crystal & case & method & remark & segregation energy from layer 6 to layer 4, negative if favorable [eV] \\
\hline
H-passivated GaN(000-1) & neutral Y atom on Ga's site, three-quarters of the surface atoms H-terminated, A = 1.05 nm² per cell & r2SCAN+rVV10 & this method missed its lab check; includes a rearrangement of the surface & -0.25 \\